First-principles data

Formula & Case & Method & Remark & Band shift due to the defect at cation plane 7, relative to E$_{F}$ [eV] & Band shift due to the defect at cation plane 8, relative to E$_{F}$ [eV] \\
\hline
MFM capacitor at V = 0 (film: Pca21 Hf$_{0.5}$Zr$_{0.5}$O$_{2}$ (001), both electrodes: TiB$_{2}$ (0001) with Ti termination) & 8 cation planes thick, ordered alloy, AlB2-type TiB2 strained to fit the film, abrupt single-domain model, polarization counted from cubic fluorite, polarized from bottom to top, with one O moved from the film's outermost layer into the electrode at the top interface, one per 79 Å², neutral cell, planes counted from the interface that the polarization points away from & r2SCAN+rVV10 & not checked against measurements & 0.41 & 0.17 \\